Calculated properties

Hf5Si4 in P63/mcm / r²SCAN / interband ε2 (3 eV): 15 / interband ε2 (5 eV): 12
Y3Rh4 in R-3 / r²SCAN / interband ε2 (0.5 eV): 73 / interband ε2 (0.75 eV): 53 / interband ε2 (1 eV): 39 / interband ε2 (1.25 eV): 30 / interband ε2 (1.5 eV): 26 / interband ε2 (2 eV): 17
MnZrS3 in P21/m / r²SCAN / distance to the next valence band of its spin: 0.15 eV
Sr3RuN3 in P63/m / r²SCAN / volume: 19.8 Å³ per atom
Tl2MnBr3F in Immm / HSE / calculated band gap: 2.77 eV
TaV2Ru in F-43m / r²SCAN / permittivity at 633 nm (ε1): -7.9 / permittivity at 633 nm (ε2): 36
Ba2InGaO5 in Cmc21 / r²SCAN / electron mass (along a): 0.31 m_e / electron mass (along b): 0.38 m_e / electron mass (along c): 0.45 m_e
ZnSO4·4H2O in P21/c / r2SCAN+rVV10 shifted to the HSE06 gap / onset of direct absorption at 1 per μm: 7.75 eV / calculated onset above band gap: 0.83 eV / onset of direct absorption at 10 per μm: 8.96 eV / direct absorption at 589 nm: 0.00 per μm / efficiency of an ideal solar cell 0.5 μm thick by direct absorption: 0.0 %
Na4Sn3F10 in C2/c / r²SCAN / nearest neighbours (Sn–F): 2.03 Å / nearest neighbours (Na–F): 2.24 Å
MgCoZn12 in C2/m / r²SCAN / states at the Fermi level per eV per atom of its element (Co 3d): 0.75 / states at the Fermi level per eV per atom of its element (Zn 3d): 0.006
NbTeSe4 in C2/c / r2SCAN+rVV10 / states at the Fermi level per eV per atom of its element (Nb 4d): 0.21 / states at the Fermi level per eV per atom of its element (Te 5s): 0.011 / states at the Fermi level per eV per atom of its element (Te 5p): 0.73 / states at the Fermi level per eV per atom of its element (Se 4p): 0.32
Na3Zn2O4 in Pnnm / r²SCAN / resistivity times mean free path along worst axis: 455 ×10⁻¹⁶ Ω m² / spin polarisation of current: -50 %
Y2Cu4AlSi3 in P-4m2 / r²SCAN / colour CIELAB (L*): 74 / colour CIELAB (a*): 4 / colour CIELAB (b*): -4 / colour CIELAB (C*): 5
Be2Ge2As3P in C2 / r²SCAN / shear modulus: 61.3 GPa / Young's modulus: 147 GPa / Poisson ratio: 0.20 / density: 4.54 g/cm³ / hydrostatic bulk modulus: 80.3 GPa / universal anisotropy index: 0.28
Mg6PdO8 in Fm-3m / r²SCAN / r2SCAN gap without the coupling: 2.57 eV
TaRuZn in Cmcm / r²SCAN / electrons per atom (filled shells, Ta 5d): 4.0 / band centre from the Fermi level (filled shells, Ta 5d): -2.59 eV / electrons per atom (filled shells, Ru 4d): 7.5 / band centre from the Fermi level (filled shells, Ru 4d): -2.77 eV / electrons per atom (filled shells, Zn 3d): 9.9 / band centre from the Fermi level (filled shells, Zn 3d): -7.59 eV
Ba2CuAu3As4 in P-4m2 / r²SCAN / plasma frequency: 3.90 eV / rms Fermi velocity: 5.57 ×10⁵ m/s / resistivity times mean free path: 19.9 ×10⁻¹⁶ Ω m² / lowest plasma frequency: 1.98 eV / highest plasma frequency: 4.57 eV / resistivity times mean free path along best axis: 14.9 ×10⁻¹⁶ Ω m²
RbCrPuO6 in P21 / r²SCAN / electron effective mass: 11.00 electron masses
YAgIn5 in P4/mmm / r²SCAN / field gradient Vzz (Y): -1.60 ×10²¹ V/m² / field gradient's asymmetry (Y): 0.00 / field gradient Vzz (Ag): -0.06 ×10²¹ V/m² / field gradient's asymmetry (Ag): 0.00
Sc5Sb2As in Pnma / r²SCAN / magnetisation: 0.042 T / spin polarisation at Fermi level: -1 %
AlOCl in Pca21 / r2SCAN+rVV10 / bulk modulus: 26 GPa
FePdP6 in C2/m / r²SCAN / plasma frequency: 1.06 eV / rms Fermi velocity: 3.83 ×10⁵ m/s / resistivity times mean free path: 181 ×10⁻¹⁶ Ω m² / lowest plasma frequency: 0.79 eV / highest plasma frequency: 1.27 eV / resistivity times mean free path along best axis: 131 ×10⁻¹⁶ Ω m²
TaNi6Al in P4/mmm / r²SCAN (remark: metallic, and in good metals electrons carry most of the heat) / bulk over shear modulus: 1.95 / longitudinal sound speed: 6.07 km/s / transverse sound speed: 3.35 km/s / mean sound speed: 3.73 km/s / Debye temperature: 493 K / minimum lattice thermal conductivity: 1.4 W/(m K)
Sc2Pt4InSi in Amm2 / r²SCAN / calculated band gap: 0.00 eV